## gaseous ZnMe(NC4H8), name: methyl(pyrrolidino)zinc
ωB97M-V//ωB97X-D3(BJ) results
remark: the ion is at best metastable
proportion of Zn 4s character in the extra electron's orbital in the optimised anion structure: 40 %
proportion of C 2p character in the extra electron's orbital in the optimised anion structure: 9 %
proportion of C 2s character in the extra electron's orbital in the optimised anion structure: 5 %
excess-electron MO fraction outside the free atoms' occupied AO shells (optimized anion): 38 %
excess-electron orbital RMS radius (optimised anion): 2.5 Å

## slab model of the orthorhombic Pca21 Hf0.5Zr0.5O2 (110) surface (free-standing, 8 cation layers), polar axis c, Hf and Zr in alternate planes, with 1 × (3 O replaced by 2 N) on each face per 37 Å² cell
r2SCAN+rVV10 results
remark: not checked against measurements; the k-mesh can miss a band edge
ionization potential (IP) at the face with the higher vacuum level: 5.37 eV
surface ionization potential on the side where the vacuum level lies lower: 5.03 eV
EA (higher-vacuum-level surface): 1.90 eV
E_vac − E_CBM on the side where the vacuum level is lower: 1.56 eV
calculated energy gap (counting any surface states): 3.47 eV

## Be and Sn co-doped wurtzite AlN (16.7% and 16.7% of cation sites, respectively), no applied stress, one SQS realization with cell contents Al32Be8Sn8N48, uniformly poled (one domain)
LDA results
remark: the same calculation in r2SCAN+rVV10 missed its lab check
piezoelectric charge constant d33: 6.3 pm/V
piezoelectric charge constant d31: -2.7 pm/V
piezoelectric charge constant d15: -3.6 pm/V
thin-film piezoelectric coefficient d33,f along c, substrate-clamped: 4.59 pm/V

## amorphous oxide with a metal composition of In:Ga:Zn = 1:2:1, In atom (bonded to 5 O at 2.08 to 2.27 Å), undefected host, quenched structure no. 3
LAK on r2SCAN geometries results
remark: such values missed their lab check, which had only other elements; a learned potential made the glass; the sign means little, as η is near 1
¹¹⁵In NMR quadrupolar coupling parameter C_Q: -110 MHz

## gas-phase dissociation SiBr(OMe) → Si(OMe) + Br
CCSD(T)//ωB97X-D3(BJ) results
remark: not checked against measurements
BDE(0 K): 3.90 eV

## α-quartz silica [No. 154], complex formed by F incorporated on the O sublattice and Ge incorporated on the Si sublattice, charge 0, spin 1/2, about C1 symmetry, nucleus: Si with 4 O at 1.60 to 1.61 Å, 3.17 Å from the atom with the most spin
HSE06 results
remark: the isotropic part lacks core polarization
isotropic ²⁹Si hyperfine parameter A_iso: -6.45 MHz
anisotropic ²⁹Si hyperfine constant b (A∥ = a + 2b): -1.32 MHz

## polar orthorhombic HfO2 whose cation sites are 6.25% Gd and 6.25% Sc, with 3.12% of the O sites vacant to compensate, stress-free, one SQS (Hf28Gd2Sc2O62), homogeneous switching, polar layers become spacers and spacers become polar
HSE06 on r2SCAN+rVV10 geometries results
remark: not checked against measurements
polarisation switching barrier: 42.7 meV per formula unit

## monoclinic zirconia [No. 14], complex formed by Ge incorporated on the Zr sublattice and an O vacancy, most favourable atomic arrangement for each defect charge
DD-r2SCAN results
remark: the supercell may bias an open shell's anisotropy; not checked against measurements
lowest principal value of the elastic dipole tensor for q = -1, EF = E_VBM (positive = expansive): 1.2 eV
median eigenvalue of Pij for q = -1 and EF = Ev (positive = lattice expansion): 4.1 eV
largest principal value of the elastic dipole tensor in charge state -1 with the Fermi level at the VBM (positive for lattice expansion): 9.0 eV

## TiN (100), bare, bis(ethylcyclopentadienyl)ruthenium adsorbed on a full inhibitor layer of pivalic acid (bound by tBuCOOH → C5H9O2* + ½ H2; 3.9 per nm²), less one molecule per cell,, 1.78 nm² surface unit cell, gas-phase pressure of 10 Pa
transition-state theory on r2SCAN+rVV10 results
remark: not checked against measurements; its electronic state is in doubt; with estimated vibrations
log10 of the equilibrium fractional coverage of the molecular (non-dissociated) precursor state at 250 °C, ignoring its reactions: -9.2

## amorphous In-Zn mixed oxide with a molar In-to-Zn ratio of 1:3, O atom (bonded to 1 In and 3 Zn at 1.96 to 2.23 Å), undefected host, quenched structure no. 4
r2SCAN results
remark: such values missed their lab check; a learned potential made the glass
¹⁷O C_Q: -1.71 MHz
quadrupole asymmetry parameter η: 0.73

## cubic Sc2O3 [Ia-3], interstitial Cu, with the pure elements as reservoirs
r2SCAN with HSE06 band edges results
remark: a lower state may be missing; not checked against measurements
midgap formation energy: 2.99 eV
favoured charge state with the Fermi energy at the middle of the band gap: 1 e

## amorphous Ga-Zn mixed oxide with a molar Ga-to-Zn ratio of 1:2, Zn atom (bonded to 4 O; 3.53 Å from the defect) at an O vacancy holding one H (charge +1; as H on metal; the missing O was bonded to 4 Zn; nearest metals Zn at 1.8 Å, Zn at 2.0 Å, Zn at 2.5 Å, Zn at 3.0 Å and Ga at 3.0 Å)
r2SCAN results
remark: not checked against measurements; a learned potential made the glass; without the cell's charged background, about 0.2 eV higher per unit of positive charge; with the core hole its sign may differ
initial-state Zn 1s binding energy relative to the average for zinc in the defect-free film: 0.09 eV
initial-state Zn 1s core-level shift (CLS) from the same atom's binding energy in the pristine structure: -0.05 eV

## gas-phase insertion reaction of SiF2 with SiCl4 giving SiCl3SiClF2
PW6B95-D3(BJ)//ωB97X-D3(BJ) results
enthalpy of reaction at 298 K: -132.1 kJ/mol

## gas-phase EI fragmentation of InH3(OH2) giving [InH3]⁺ (a loose complex of fragments) + H2O + 2e⁻
ωB97M-V//ωB97X-D3(BJ) results
remark: not checked against measurements
0 K thermochemical limit for the reaction: 10.08 eV

## non-crystalline InGaZnO4, Zn atom (neighbours O at 1.90, 1.91 and 1.98 Å; H at 1.70 Å; nearest metal Ga at 2.94 Å; 1.7 Å from the defect) at an O vacancy holding one H (charge -1; as H on metal; the missing O was bonded to 1 In, 1 Ga and 1 Zn; nearest metals Zn at 2.0 Å, In at 2.1 Å, Ga at 2.2 Å, Ga at 2.6 Å and Ga at 2.9 Å)
r2SCAN results
remark: not checked against measurements; a learned potential made the glass; it may ionize in a larger cell; metals trap two of the electrons, and in HSE06 such forms are almost never as stable as charge +1; without the cell's charged background, about 0.2 eV higher per unit of positive charge; with the core hole its sign may differ
initial-state Zn 1s binding energy relative to the average for zinc in the defect-free film: 0.31 eV
initial-state Zn 1s core-level shift (CLS) from the same atom's binding energy in the pristine structure: 0.56 eV

## COOH* dissociation to COH* + O* at the (111) surface of nickel
harmonic transition-state theory on optB88-vdW//rev-vdW-DF2 results
remark: the same calculation in rev-vdW-DF2 missed its lab check on barriers
log10 of the forward rate constant in s⁻¹ at 200 °C: 0.7
log10 of the forward rate constant in s⁻¹ at 300 °C: 2.8
log10 of the forward rate constant in s⁻¹ at 400 °C: 4.3
log₁₀(k_−1/s⁻¹), reverse step, per site with θ = 1 for each reacting adsorbate, T = 300 °C: 0.5

## bimolecular surface reaction of RhF6 and AlH2 adsorbates to RhF5 and AlH2F adsorbates on the (111) face of rhodium
r2SCAN+rVV10//rev-vdW-DF2 results
remark: this method puts whole depositions too far uphill; the energy of spin polarization is rev-vdW-DF2's; a bond is so stretched that an adsorbate may be little more than its pieces; the slab's lower magnetic state isn't used
energy of reaction with all species adsorbed separately: -3.89 eV

## the reaction NbF* + H* → Nb* + HF* on Si-terminated NbSi2(10-12)
r2SCAN+rVV10//rev-vdW-DF2 results
remark: the same calculation in rev-vdW-DF2 missed its lab check; only an estimate, as no saddle converged
ΔE‡ from the separately adsorbed reactants: 2.45 eV

## SiH3SiH2SiH2 on the Ni/Si-terminated NiSi(111) surface at an initial Si adatom coverage of 2.6 nm⁻², slab area 1.16 × 10⁻¹⁴ cm² per cell
RPBE//rev-vdW-DF2 results
remark: the same calculation in rev-vdW-DF2 missed its lab check on clean surfaces
E_f (vs. SiH4(g), H2(g)): -0.03 eV
coverage-induced change in adsorption energy from the clean surface (positive if weaker): 0.08 eV

## molecular O2 trapped interstitially in an amorphous In/Ga/Zn oxide, In:Ga:Zn = 4:1:1, at a site next to a void, relaxing in charge state 0 to triplet O2 with one O–In bond of 2.49 Å and the other O not bonded to any metal
HISS results
remark: a learned potential made the glass; not checked against measurements, and a related check on crystals missed; one site in one model; includes a lasting rearrangement of the glass
acceptor level (0/−1) below Ec: 1.12 eV
double acceptor level (−1/−2) below Ec: 1.23 eV

## (010)-oriented β-Ga2O3 with a hydroxylated surface, 5.8 terminal and 5.8 bridge-bonded OH per nm², reaction OH* + EtSH → SEt* + H2O (surface group's replacement), slab model with a 1.37 nm² lateral cell
transition-state theory on HSE06-D3(BJ)//r2SCAN+rVV10 results
remark: not checked against measurements; the products lie above the transition state
base-10 logarithm of the per-site rate (s⁻¹, per free site) of barrier crossing from the gas at 1 Torr and 200 °C: 4.3
base-10 logarithm of the per-site rate (s⁻¹, per free site) of barrier crossing from the gas at 1 Torr and 300 °C: 3.7
base-10 logarithm of the per-site rate (s⁻¹, per free site) of barrier crossing from the gas at 1 Torr and 400 °C: 3.2
log10[k(100 °C)/s⁻¹], starting from the adsorbed state: 8.8
log10[k(200 °C)/s⁻¹], starting from the adsorbed state: 9.7
log10[k(300 °C)/s⁻¹], starting from the adsorbed state: 10.2

## gas-phase ion-pair formation e⁻ + InBr3(NCMe) → InBr3⁻ + MeCN⁺ + e⁻, NCMe: acetonitrile
B2GP-PLYP-D3(BJ)//ωB97X-D3(BJ) results
remark: not checked against measurements
0 K thermochemical limit for the reaction: 10.54 eV

## amorphous TiO2 with 4.1 OH per nm², reaction OH* + BuSH → SBu* + H2O (BuSH = butanethiol), 1.46 nm² cell, gas at 10 Pa
transition-state theory on optB88-vdW//r2SCAN+rVV10 results
remark: r2SCAN+rVV10 missed its lab check on sticking probabilities; one patch of a glass that a learned potential made
log10 of the net turnover frequency in s⁻¹ at 150 °C, neglecting competing reactions: 2.6
log10 of the net turnover frequency in s⁻¹ at 250 °C, neglecting competing reactions: 2.8
log10 of the net turnover frequency in s⁻¹ at 350 °C, neglecting competing reactions: 2.7
log10 of the net turnover frequency in s⁻¹ at 450 °C, neglecting competing reactions: 2.5

## orthorhombic LuSi (lutetium monosilicide) [No. 63], grain-boundary-free, perfectly rough surfaces (p = 0), orientationally averaged
r2SCAN+SOC + a Boltzmann size-effect model results
remark: not checked against measurements; its bulk resistivity comes from a calculation that missed its lab check
line resistivity at 295 K (5 nm CD, aspect ratio 1): 95.0 micro-ohm cm
line resistivity at 295 K (10 nm CD, aspect ratio 1): 62.5 micro-ohm cm
line resistivity at 295 K (20 nm CD, aspect ratio 1): 46.2 micro-ohm cm
line resistivity at 295 K (50 nm CD, aspect ratio 1): 36.9 micro-ohm cm

## MoH2/Mo5Si3(110) (Si-terminated)
r2SCAN+rVV10//rev-vdW-DF2 results
remark: the same calculation in rev-vdW-DF2 missed its lab check
E_f relative to Mo(s) and H2(g): 0.41 eV

## gas-phase reaction MoO2Br2 + Si(OH)2(OSiH3)2 → MoO2(OSi(OH)(OSiH3)2)Br + HBr, second reactant: a molecular model of a geminal silanol; surface modeled: silica
transition-state theory with Eckart tunneling on PW6B95-D3(BJ)//ωB97X-D3(BJ) results
remark: not checked against measurements; another of the model's groups binds in the highest saddle, which may lie too low
decadic logarithm of the reaction rate constant in cm³ per molecule per second at 100 °C in the high-pressure limit: -21.3
decadic logarithm of the reaction rate constant in cm³ per molecule per second at 200 °C in the high-pressure limit: -20.4
decadic logarithm of the reaction rate constant in cm³ per molecule per second at 300 °C in the high-pressure limit: -19.8
decadic logarithm of the reaction rate constant in cm³ per molecule per second at 400 °C in the high-pressure limit: -19.3

## clean W(110), reaction Mo(cht)(CO)3 → C10H7MoO3* + H* (by C-H scission; Mo(cht)(CO)3 = tricarbonyl(cycloheptatriene)molybdenum) at a full inhibitor layer of trimethoxy(propyl)silane (bound by Si(nPr)(OMe)3 → SiC5H13O2* + CH2O* + ½ H2; 2.0 per nm²), less one molecule per cell,, 1.48 nm² of surface per supercell
optB88-vdW//r2SCAN+rVV10 results
remark: not checked against measurements; the reference layer relaxed to a lower form
apparent barrier (transition state vs. separated reactants): -3.37 eV
activation barrier from the adsorbed state: 1.41 eV
ΔETS, inhibited minus uninhibited surface, each at its best site: 1.35 eV
ΔEr for forming the adsorbed products from the non-interacting reactants: -4.21 eV

## gas-phase reaction Sn(iPr-amd)2 → Sn(iPr-amd) + iPr-amd, iPr-amd: N,N'-diisopropylacetamidinato
PBE0-D3(BJ) results
d_min(Sn-N) to the leaving ligand in the reactant: 2.196 Å
maximum Sn-N distance to the leaving ligand in the reactant: 2.402 Å
total Wiberg-Mayer bond order to the leaving ligand: 0.94
Q_Bader(L), L = leaving ligand, reactant geometry: -0.61 e
vertical electronic dissociation energy (unrelaxed fragments): 351 kJ/mol

## clean Ru(0001), ordered monolayer of the sulfonic acid C18H38O3S (R-SO3H → RSO3* + ½ H2, R = octadecyl), 4.54 molecules/nm², 2 per cell
rev-vdW-DF2 results
remark: this kind of calculation missed its lab check; such changes were mostly too negative
WF shift vs. uncoated substrate: -3.02 eV

## orthorhombic Ir3Si4 [No. 62]
rev-vdW-DF2 results
formation enthalpy: -0.61 eV atom⁻¹

## gas-phase electron-impact dissociative ionization e + TiF2(NH2) → TiF(NH2)⁺ + F + 2e
r2SCAN-D4//ωB97X-D3(BJ) results
remark: not checked against measurements
0 K thermochemical limit for the reaction: 13.61 eV

## gaseous ReI2, name: rhenium diiodide
CCSD(T)//ωB97X-D3(BJ) results
remark: not checked against measurements
vertical ionization potential: 8.41 eV
adiabatic ionisation energy: 8.42 eV
EA_ad: 2.36 eV